First-principles data

Li-Ga co-doped wurtzite ZnO with 16.7% Li and 16.7% Ga on the cation sites, no applied stress, one quasirandom Zn32Li8Ga8O48 supercell, single-domain homogeneous reversal by way of the h-BN-type structure by DFT-PBEsol (remark: not checked against measurements) => energy barrier to polarisation reversal, ΔE_b 82.2 meV per formula unit, energy of the polarization-reversed state with respect to the starting state, for a fixed dopant arrangement 2.7 meV per formula unit, spontaneous polarization P_s (half the switched charge along c) 86.3 μC/cm²
MgO, Pt(Mg), total magnetization (μB): 2 for q = 0, 1 for q = -1 by DFT-r2SCAN (remark: this method missed its lab check) => (0/-1) level relative to the valence band maximum 4.14 eV, (0/-1) level's depth below the conduction band minimum 1.55 eV
transition state for conversion of GeH3I and HI into GeH2I2 and H2 by homogeneous vapor-phase protonolysis, reaction path with 2S+1 = 1 by ωB97X-D3(BJ) => imag. freq. (abs. value) 760 cm^-1, d(Ge–H) of the additional bond between the reactants 1.89 Å, Mayer bond order (MBO) of the additional Ge–H bond linking the reactants 0.23, sum of Hirshfeld charges on the atoms of the first reactant 0.26 e
the reaction Si3H8* → SiH3SiH2SiH2* + H* on Ru/Si-terminated CsCl-type RuSi(110) precovered with 6.2 CO per nm², 0.97 nm² cell by harmonic transition-state theory on r²SCAN+rVV10//rev-vdW-DF2 (remark: the same calculation in rev-vdW-DF2 missed its lab check on clean surfaces' barriers; it may split as it lands) => log10 of the forward rate constant in s⁻¹ at 200 °C 6.6, log10 of the forward rate constant in s⁻¹ at 300 °C 7.7, log10 of the forward rate constant in s⁻¹ at 400 °C 8.5
short-circuited IrAl(001)/wz-Al0.67Sc0.33N(0001)/IrAl(001) heterostructure with each electrode terminated by its Ir plane, 8 cation planes thick, ordered alloy with zigzag chains of the rarer cation, CsCl-type IrAl strained to fit the film, abrupt single-domain model, polarized from bottom to top, with one N moved from the film's outermost layer into the electrode at the bottom interface, one per 83 Å², neutral cell by PBEsol with a finer k-mesh on r²SCAN+rVV10 geometries (remark: not checked against measurements; the electrode is strained by up to 5.7%) => ΔE for N transfer (film → electrode) 3.17 eV
clean Si(001)-2×1, band of the As-H stretch of AsH2 bonded to Si (the lower in wavenumber of 2 such; one mode per cell) at the reacting site after the step AsH3(g) → AsH2* + H* (at the two atoms of one dimer (bare Si and bare C)), 2.4 nm² cell by rev-vdW-DF2 (remark: the product may have lower forms) => mean internuclear distance r of the bonds taking part in the stretch 1.541 Å
monoclinic HfO2, (C(O)–La(Hf)) defect complex, charge -2, spin 1/2, on the O site with 4 Hf at a mean 2.20 Å, about C1 symmetry, nucleus: Hf with 6 O at 2.05 to 2.34 Å and 1 C at 2.15 Å, 2.15 Å from the atom with the most spin by DD-PBE0 on HSE06 geometries (remark: the isotropic part lacks core polarization) => isotropic hyperfine coupling constant of ¹⁷⁷Hf -16.4 MHz, axial part (A∥ − A_iso)/2 of the ¹⁷⁷Hf hyperfine tensor 1.95 MHz
gaseous Mg(NH2)(OiPr), name: amido(isopropoxo)magnesium by binary-encounter-Bethe (BEB) theory on G0W0 levels//ωB97X-D3(BJ) (remark: not checked against measurements) => total ionization cross section at an incident electron energy of 10 eV 0.236 Å², total ionization cross section at an incident electron energy of 12 eV 0.979 Å², total ionization cross section at an incident electron energy of 15 eV 2.77 Å², total ionization cross section at an incident electron energy of 20 eV 6.51 Å², total ionization cross section at an incident electron energy of 30 eV 11.7 Å², total ionization cross section at an incident electron energy of 50 eV 15.8 Å²